DFT results

Formula  Space group  Case  Method  Remark  Result
ZnInGaO₄  R3m, no. 160  arsenic substituting for zinc (As(Zn)), ordered approximant, +3 charged defect, excl. free-carrier scattering, directional avg.  PBEsol (partly with r²SCAN force constants) + T-matrix and Boltzmann transport  the same calculation in r2SCAN missed its lab check on dopants that give free carriers; the defect's scattering is probably a little low; the real, disordered material conducts heat much less well  defect concentration n_d that lowers κ_L by 50% at 300 K 4.6e+20 cm^-3
wurtzite GaN  P63mc  Zn on Ga's site next to a vacancy of N, net spin 0 μB at charge +2 and 1 μB at charge +1  r²SCAN + one-dimensional multiphonon theory with HSE06 coupling  one charge is never the lowest (negative U); from an extrapolated curve; other routes probably dominate; such values missed their lab check badly, and real capture can be far faster  direct NMP electron capture cross section, 300 K, charge state +2 3e-16 cm²
pristine (111) facet of Ag  -  ordered monolayer of C6H6O (R-OH → RO* + ½ H2, R = phenyl)  optB88-vdW on rev-vdW-DF2 geometries  this kind of calculation missed its lab check  SAM packing density with the lowest energy per adsorbate (3.47 vs 3.97 vs 4.63) 4.63 molecules/nm²
otherwise clean GaSb(110) surface  -  reaction PH2* → PH* + H* (decomposition of an adsorbed fragment; the group's H moves to a surface Sb atom that is three or more bonds from its site, and its P atom bonds to a surface Ga atom that is two bonds from its site) at two bonded surface atoms (Ga-PH2 and Sb-H), 1.58 nm² surface cell  r²SCAN+rVV10  the surface rearranged as it relaxed  R(H-Sb) in the transition-state geometry, new bond 1.80 Å; R(P-Ga) in the transition-state geometry, new bond 2.31 Å; d(P–H) at the TS (bond cleaved) 2.12 Å; lower bound on the imaginary frequency of the transition state 431 cm^-1